Calculated properties

Task: estimate the DFT (r2SCAN) result for InCu3O2 in #51.
Answer: DOS near EF (about ±0.4 eV) 0.131 states/eV per atom

Task: estimate the SCAN result for TaWCN in P-6.
Answer: DOS near EF (about ±0.4 eV) 0.148 states/eV per atom

Q: What does DFT (LDA) give for ZrCo6Ge3Si3 in #187 (+2.4% biaxial strain in (0001), no Poisson relaxation) (remark: doubtful: the average over energy may be far from the value at the Fermi level itself, and can even change the other way)?
A: The DOS near EF (about ±0.4 eV) is 0.741 states/eV per atom.

Task: estimate the DFT (PBEsol) result for TaWN2 in #25 (Pmm2 configuration, 50% heteroatomic pairs).
Answer: DOS near EF (about ±0.4 eV) 0.387 states/eV per atom and configurational energy relative to the ordered Pmm2 structure containing 33% unlike pairs -7.679 meV atom⁻¹

Task: estimate the DFT (r2SCAN) result for LiLaVAs2 in #47 (non-spin-polarized).
Answer: DOS near EF (about ±0.4 eV) 0.831 states/eV per atom

Q: What does revTPSS give for NbWAl10 in #149 (-0.75% (0001) biaxial strain) (remark: doubtful)?
A: The DOS near EF (about ±0.4 eV) is 0.304 states/eV per atom.

Task: estimate the DFT (PBE) result for cubic Sb2Pb2O7 (under uniaxial strain of +2% in the [110] direction, other dimensions fixed) (remark: doubtful: the cells may differ in a second way, such as a distortion that only some of them made, so their differences needn't come from the stated change).
Answer: DOS near EF (about ±0.4 eV) 0.217 states/eV per atom

Task: estimate the DFT (PBE) result for LaNi3 in #166 (+1% (0001) biaxial strain) (remark: doubtful).
Answer: DOS near EF (about ±0.4 eV) 0.843 states/eV per atom

Task: estimate the r2SCAN+rVV10 result for TiSSe in #187.
Answer: DOS near EF (about ±0.4 eV) 0.243 states/eV per atom

Task: estimate the DFT (PBE) result for AuCuSn2 in #148.
Answer: DOS near EF (about ±0.4 eV) 0.321 states/eV per atom

Task: estimate the DFT (PBE) result for Ta5NbN6 in #44 (+0.8% (001) biaxial strain).
Answer: DOS near EF (about ±0.4 eV) 0.122 states/eV per atom, ΔE vs. the undeformed cell 2.740 meV atom⁻¹ and average in-plane stress (σxx + σyy)/2 (tensile > 0) 4.804 GPa

Task: estimate the DFT (PBE) result for Ag5Pb2O6 in P-31m (+2.25% shear strain between [0001] and [11-20]).
Answer: DOS near EF (about ±0.4 eV) 0.103 states/eV per atom